Calculated properties

Formula	Space group	System	Functional	Si Bader charge q (ground state) [e]	Change in Si Bader charge relative to the perfect crystal [e]
4H-SiC	P63mc	B on Si's site next to S on C's site, 4H polytype, charge +1, on the Si site with 4 C at 1.88 to 1.89 Å and the C site with 4 Si at 1.88 to 1.90 Å, atom: Si with 3 C at 1.84 Å and 1 S at 2.18 Å, 2.2 Å from the defect	r²SCAN	2.72	-0.02